Computed values

Crystal & System & Theory & Remark & Result \\
\hline
ligand dissociation step Rh(hfac)(CO)2(a) → Rh(CO)2(a) + hfac(a) at the (111) face of Rh & hfac: hexafluoroacetylacetonate & r²SCAN+rVV10//rev-vdW-DF2 & the same calculation in rev-vdW-DF2 missed its lab check; the slab's lower magnetic state isn't used & intrinsic activation energy of the surface step, from the adsorbed reactant 0.89 eV; ETS − E(gas-phase reactant) -3.37 eV \\
SiCl2OC(CH3)(CHC(CH3)(O))(ads) → acac(ads) + SiCl2(ads) on NiSi(111) (Ni/Si-terminated) & acac: acetylacetonate & r²SCAN+rVV10//rev-vdW-DF2 & the same calculation in rev-vdW-DF2 missed its lab check; the surface itself rearranges & intrinsic activation energy of the surface step, from the adsorbed reactant 1.22 eV \\
CHCHCHCHCHO* → CHCHCCHCHO* + H* on Ru(0001) & - & rev-vdW-DF2 & this method missed its lab check & intrinsic activation energy of the surface step, from the adsorbed reactant 0.26 eV \\
reaction TiCp(NH)Cl3* → TiCpCl3* + NH* on N/Ti-terminated TiN(100) & - & rev-vdW-DF2 & this method missed its lab check & intrinsic activation energy of the surface step, from the adsorbed reactant 2.33 eV \\
the reaction SiH2Br2* → SiHBr2* + H* on Mo(111) & - & RPBE//rev-vdW-DF2 & it probably has a faster way to split; the saddle is mainly another motion than the bond's breaking; further bonds break past the saddle & intrinsic activation energy of the surface step, from the adsorbed reactant 0.05 eV; ETS − E(gas-phase reactant) 0.10 eV \\
the reaction Al(acac)(CH3)* → Al(CH3)* + acac* on Cu(111) & acac: acetylacetonate & RPBE//rev-vdW-DF2 & - & intrinsic activation energy of the surface step, from the adsorbed reactant 2.13 eV \\
reaction Al(N(CH3)2)(MeCp)* → Al(MeCp)* + N(CH3)2* on Al/Sc-terminated Al3Sc(111) & - & r²SCAN+rVV10//rev-vdW-DF2 & the same calculation in rev-vdW-DF2 missed its lab check & intrinsic activation energy of the surface step, from the adsorbed reactant 0.75 eV \\
the reaction Al(CH3CH(CH2)CH3)2(Me-amd)* → Al(CH3CH(CH2)CH3)(Me-amd)* + CH3CH(CH2)CH3* on Al/Ni-terminated NiAl(110) & Me-amd: N,N'-dimethylacetamidinate & rev-vdW-DF2 & this method missed its lab check & intrinsic activation energy of the surface step, from the adsorbed reactant 0.28 eV; ETS − E(gas-phase reactant) -1.24 eV \\
fragmentation Ta(CH3)3Cl(a) → Ta(CH3)2Cl(a) + CH3(a) on (10-11)-oriented ε-TaN with nitrogen termination & - & rev-vdW-DF2 & this method missed its lab check & intrinsic activation energy of the surface step, from the adsorbed reactant 0.46 eV \\
the reaction Ir(C2H4)2(Cp)* → Ir(C2H4)2* + (Cp)* on Ir(111) & - & optB88-vdW//rev-vdW-DF2 & the same calculation in rev-vdW-DF2 missed its lab check; the path may rise further; only an estimate, as no saddle converged & intrinsic activation energy of the surface step, from the adsorbed reactant 0.62 eV; ETS − E(gas-phase reactant) -0.50 eV \\
TiCl3(a) → TiCl2(a) + Cl(a) on the Si-terminated (111) face of TiSi2, Strukturbericht C54 & - & RPBE//rev-vdW-DF2 & the saddle has no imaginary mode on a rigid slab; an earlier saddle may be higher; the saddle is mainly another motion than the bond's breaking & intrinsic activation energy of the surface step, from the adsorbed reactant 0.42 eV \\
CHOH(a) → CH(a) + OH(a), θ-CuAl2(001), Al termination & - & optB88-vdW//rev-vdW-DF2 & the same calculation in rev-vdW-DF2 missed its lab check & intrinsic activation energy of the surface step, from the adsorbed reactant 0.27 eV \\
surface reaction AlHI2_ads → AlHI_ads + I_ads on IrAl(110), Al/Ir termination & - & RPBE//rev-vdW-DF2 & a bond is so stretched that an adsorbate may be little more than its pieces; the barrier may be too low, as DFT didn't follow the whole path & intrinsic activation energy of the surface step, from the adsorbed reactant 0.55 eV \\
SiBrI* dissociation to SiBr* + I* over the hexagonal MoSi2(10-11) surface with Si termination & - & optB88-vdW//rev-vdW-DF2 & the same calculation in rev-vdW-DF2 missed its lab check; the surface itself rearranges; the saddle has no imaginary mode on a rigid slab; the barrier may be too low, as DFT didn't follow the whole path & intrinsic activation energy of the surface step, from the adsorbed reactant 0.37 eV \\
reaction AlCpI* → AlI* + (Cp)* on Al-terminated Al3Ti(110) & - & RPBE//rev-vdW-DF2 & - & intrinsic activation energy of the surface step, from the adsorbed reactant 0.57 eV \\
reaction acac* → CH3C(O)CHC(CH2)O* + H* on Sc/Si-terminated ScSi(010) (axes c < a < b) & acac: acetylacetonate & r²SCAN+rVV10//rev-vdW-DF2 & the same calculation in rev-vdW-DF2 missed its lab check; the program warned about an electronic state & intrinsic activation energy of the surface step, from the adsorbed reactant 0.70 eV \\
transfer of one H atom from SiH3N(C(CH3)(NCH(CH3)2))(CH(CH3)2)* to the Si-terminated NiSi2(111) surface, leaving SiH2N(C(CH3)(NCH(CH3)2))(CH(CH3)2)* & - & optB88-vdW//rev-vdW-DF2 & the same calculation in rev-vdW-DF2 missed its lab check & intrinsic activation energy of the surface step, from the adsorbed reactant 0.84 eV; ETS − E(gas-phase reactant) -0.01 eV \\
reaction cyclo[CH(SiI2)CHCHCHCH]* → cyclo[CH(SiI)CHCHCHCH]* + I* on Si-terminated CoSi2(111) & - & r²SCAN+rVV10//rev-vdW-DF2 & the same calculation in rev-vdW-DF2 missed its lab check; the saddle has no imaginary mode on a rigid slab & intrinsic activation energy of the surface step, from the adsorbed reactant 0.09 eV \\
reaction SiF4(a) → SiF3(a) + F(a) on δ-Ni2Si(100), Ni termination, b < a < c axis convention & - & RPBE//rev-vdW-DF2 & the reactant is unbound in this method, so this means little & intrinsic activation energy of the surface step, from the adsorbed reactant 1.12 eV \\